| formula | system | method | remark | result |
|---|---|---|---|---|
| an O vacancy near the interface of HfO2 on GaN(0001) | 0.8 Å into the amorphous HfO2 from interface 1, the Ga face, (0001), of GaN against HfO2, at a site bonded to 1 Ga + 2 Hf | HSE06 | one site in one model; a metastable level; includes a wider rearrangement of the stack; not converged with the cell's size; this method missed its lab check; includes rebonding | vertical transition level relative to the valence band maximum of GaN, q = +1 → 0 3.08 eV; reorganisation energy released in charge state 0 after vertical charge transition from +1 1.07 eV; vertical transition level relative to the valence band maximum of GaN, q = 0 → +1 0.97 eV; reorganisation energy released in charge state +1 after vertical charge transition from 0 1.04 eV; ΔQ between the relaxed geometries of charge states +1 and 0 7.1 amu^½ Å |
| near-interface O interstitial at Al2O3 on GaN(0001) | 2.2 Å into the GaN from interface 1, the Ga face, (0001), of GaN against Al2O3, bonded to 4 Ga at charge +2, bonded to 3 Ga at charge -2 | HSE06 | one site in one model; includes a wider rearrangement of the stack; the defect moves or rebonds away from this site; its depth differs with its charge; this method missed its lab check; includes rebonding | vertical transition level relative to the valence band maximum of GaN, q = +1 → 0 3.40 eV; reorganisation energy released in charge state 0 after vertical charge transition from +1 1.52 eV; ΔQ between the relaxed geometries of charge states +1 and 0 16.0 amu^½ Å |